First-principles data

HSE06 predicts that a P(Hf) center in baddeleyite-type HfO₂ (minimum-energy configuration at every charge state) (remark: not checked against measurements) has a (+/-) charge transition level above the VBM of 3.19 eV, a ∂(ε(+1/-1) − E_VBM)/∂P of 6 meV/GPa and a pressure coefficient of E_C − ε(+1/-1) of -6 meV/GPa.

r2SCAN gives a Rh(Si) center in 4H-CSi (Si_h site, net magnetic moment 2 μB when the charge is -1 and 3 μB when it is -2) (remark: this method missed its lab check) a (-/2-) charge transition level above the VBM of 2.32 eV and a (-/2-) charge transition level below the CBM of 0.29 eV.

r²SCAN+rVV10 + spin-orbit coupling gives interstitial S inside the layer in free-standing monolayer MoS2 (2H) under 2% biaxial compression (remark: the same atoms are lower as another defect; such values missed their lab check) an acceptor ionization energy (0/-) of 1.70 eV, a (0/-) charge transition level below the CBM of 0.22 eV and an absolute (0/-1) transition level (vacuum level = 0) of -4.33 eV.